Simulation summary

When In on N's site in MoN (space group Pnma) is calculated with r2SCAN meta-GGA, the Bader charge on In is -0.13 e, the μ(In) is 0 μB, the Ω_rel is 17.9 Å^3, the closest In-Mo contact is 2.45 Å and the closest In-N contact is 2.82 Å. We ran r²SCAN on r²SCAN+rVV10 geometries on a C atom (in C6H12NSi2; bonded to 3 H and Si; C-Si 1.87 Å; one of 2 alike) of reacted SiMe3(NHSiMe3) (split into C6H12NSi2 (on Ti) and 7 × H (on Ti)) on Ti(0001) (clean surface) (coverage 0.84 per nm²) (remark: other products may be lower) and found that its initial-state Bader charge of C (no core hole) is -0.75 e. We ran RPBE//rev-vdW-DF2 on the SiH₂Cl₂* → SiHCl₂* + H* step on Si-terminated TaSi₂(101̄2) at a CH₃ precoverage of 7.9 nm⁻² (1.53 nm² cell) (remark: not checked against measurements; the surface itself rearranges; an adsorbed state may be short-lived; it may split as it lands; the layer rearranges into a higher form than its reference, and a lower one may exist; the layer has a lower arrangement that the search missed) and found that its ΔEr (each adsorbed species calculated separately) is 0.54 eV. We ran r²SCAN ΔSCF on r²SCAN+rVV10 geometries on a Cl atom (in Cl3Ta; bonded to Ta; accepting an H bond from N; Cl-Ta 2.51 Å) of the adsorbed product of the step N-TaCl4* + H → N-TaCl3* + HCl (earlier: TaCl5 binds at N-H and loses Cl as HCl) on θ-TaN(0001), with a full layer of NH in the places of the next N (coverage 1.12 per nm²) (remark: its lab check passed, but had no case like this; an idealized termination; the program warned about the relaxation's electronic state; the slab is probably too thin, so it may be 0.4 eV off; the product may have lower forms) and found that its binding energy of the Cl 2p3/2 photoemission line (zero at the Fermi level, calibrated using one measured line) is 197.39 eV. When Al(CH₃) on Al-terminated NiAl(100) is calculated with optB88-vdW//rev-vdW-DF2 (remark: the same calculation in rev-vdW-DF2 missed its lab check), the formation energy referenced to solid Al and gas-phase CH₄ and H₂ is -0.69 eV. When the Ti_{Mg} defect in ordered Mg₀.₅Zn₀.₅Se (space group P4̄m2, no. 115) (an ordered alloy) is calculated with HSE06 hybrid DFT (remark: less sure for a partly filled d or f shell; the host's gap may be too narrow; this method missed its lab check), the (+/2+) defect level above the top of the valence band is 0.52 eV, the (+/2+) defect level below the bottom of the conduction band is 2.43 eV, the (0/+) defect level above the top of the valence band is 1.79 eV and the (0/+) defect level below the bottom of the conduction band is 1.15 eV. We ran PBE0-D3(BJ)//ωB97X-D3(BJ) on the exit-channel complex of the protolysis SiF₃NH₂(g) + NH₃(g) → SiF₂(NH₂)₂(g) + HF(g) (singlet) (remark: not checked against measurements) and found that its enthalpy change from the free reactants at 298 K is 29.5 kJ/mol. When an N atom (in C8H21N3Ta; bonded to 2 C and Ta) of the adsorbed product of the step N-Ta(NtBu)(NEt2)2* + NH3 → N-Ta(NtBu)(NH2)(NEt2)* + HNEt2 (earlier: Ta(NtBu)(NEt2)3 binds at N-H and loses NEt2 as HNEt2) on β-Si₃N₄ (0001) with surface densities of 6.0 nm⁻² for NH₂ and 6.0 nm⁻² for NH (coverage 0.67 per nm²) is calculated with r²SCAN on r²SCAN+rVV10 geometries (remark: the product may have lower forms), the initial-state Bader charge of N (no core hole) is -1.29 e, the Bader atomic charge q(N) in the core-hole final state, hole charge counted is -1.19 e and the adsorbate Bader electron gain in the core-hole state (overstates charge transfer) is 0.16. When the etch step (*Si)3Si(OH) + H2O(g) + NH3(g) → (*Si)2Si(OH)2 + *SiH + NH3(g) (H2O breaking the Si-Si back bond, with NH3 as the proton's relay) on slab of Si(111) whose top-layer atoms are each capped with one H (1.15 nm² cell) is calculated with HSE06-D3(BJ)//r²SCAN+rVV10 (remark: r2SCAN+rVV10 missed its lab check on barriers; a higher saddle may lie on the way; the saddle covers only part of the step), the ΔE‡ relative to the adsorbed reactants is 2.30 eV, the transition-state energy relative to the separated reactants is 1.32 eV and the reverse activation barrier with respect to the adsorbed final state is 1.55 eV. When an In atom (neighbours O at 2.13, 2.15, 2.15 and 2.19 Å; H at 2.01 Å; nearest metal Zn at 3.01 Å; 1.67 Å from the defect) at an O vacancy holding one H (charge -1; as H on metal; the missing O was bonded to 3 In; nearest metals In at 1.7 Å, In at 2.0 Å, In at 2.3 Å, In at 2.9 Å and Zn at 3.4 Å) in amorphous In-Zn oxide (In:Zn = 5:1) is calculated with LAK ΔSCF on r²SCAN geometries (remark: not checked against measurements; a learned potential made the glass; the structure isn't a minimum in HSE06; it may ionize in a larger cell; metals trap two of the electrons, and in HSE06 such forms are almost never as stable as charge +1; without the cell's charged background, about 0.2 eV higher per unit of positive charge), the core-electron binding energy shift ΔCEBE of In 3d from the In mean in the defect-free film is 0.42 eV. When the Ptᵢ defect in cubic GaAs (charge +1, spin 1/2, about C1 symmetry, nucleus: As with 4 Ga at 2.41 to 2.47 Å, 3.93 Å from the atom with the most spin) is calculated with PBEsol on HSE06 geometries (remark: the isotropic part lacks core polarization; in a test radical the isotropic part was over 25% off the all-electron value), the ⁷⁵As isotropic hyperfine coupling constant a_iso is 14.2 MHz and the b(⁷⁵As) (anisotropic hf term, A∥ = a + 2b) is 11.3 MHz. We ran DD-PBE0 on HSE06 geometries on the (Cl_{O} + Ta_{Zr}) complex in baddeleyite (ZrO₂) (charge 0, spin 1, on the O site with 3 Zr at a mean 2.09 Å, about C1 symmetry, nucleus: Ta with 6 O at 2.10 to 2.22 Å and 1 Cl at 2.36 Å, part of the defect and with the most spin) (remark: transition-metal guests' couplings missed their lab check; much of the isotropic part may be the PAW potential's error; the PAW potential made test molecules' isotropic parts too large; the orbital term is left out, and may be large; the isotropic part lacks core polarization) and found that its isotropic hyperfine coupling constant of ¹⁸¹Ta is -425 MHz. We ran r²SCAN-D4/SMD//B3LYP-D4 on aqueous-phase Si–C bond cleavage by H2O in Si(OH)₃-CH₂SiH₃ (SiC or SiCO cluster model) (6 further explicit waters, in pure water, associative path) (remark: this method missed its lab check; in ωB97M-V/SMD it lies below a neighboring minimum, so is no barrier from that side) and found that its free energy of the Si–O bond-forming transition state TS1 relative to the isolated reactants at 25 °C is 61.2 kJ/mol. We ran r²SCAN with a full core hole on an O atom (neighbours Ga at 1.85 Å (which has 4 O), In at 2.08 Å (6 O), In at 2.14 Å (5 O), In at 2.59 Å (5 O)) in amorphous In-Ga-Zn oxide (In:Ga:Zn = 3:1:1) (defect-free, quenched sample 8, 1 eV broadening, energy scale calibrated to ZnO's measured peak) (remark: such values missed their lab check; a learned potential made the glass) and found that its X-ray absorption onset E_onset at the O K edge (0.25 Mb criterion) is 532.38 eV, its spectral centroid Ec of the oxygen K-edge absorption in the range 528 to 548 eV is 538.38 eV, its X-ray absorption peak energy Ep (O K edge, 1st of 2 peaks) is 534.1 eV and its O K-edge absorption peak energy (2nd of 2 peaks) is 537.5 eV. We ran rev-vdW-DF2 on Co(CH₂CHCH₂)(CO)₃ on the Si-terminated (111) surface of CoSi₂ precovered with 8.1 H/nm² (1.49 nm² cell) (remark: the layer has a lower arrangement that the search missed) and found that its net adsorbate charge (Bader partitioning of the electron density) is -1.27 e, its adsorption-induced work function change is 0.37 eV and its top harmonic vibrational frequency of the adsorbed species is 3129 1/cm. When fluorine interstitial in the subsurface region of Cu(100) (the most weakly bound atom of an adsorbed layer of 5.1 F atoms/nm² (3 per cell), with the others left on the surface, most stable site 2.15 to 4.3 Å deep) is calculated with BEEF-vdW on rescaled rev-vdW-DF2 geometries (remark: the same calculation in rev-vdW-DF2 missed its lab check on pure metals; metastable, as a structure with another adatom moved lies lower), the E − E(F on surface) is 2.64 eV.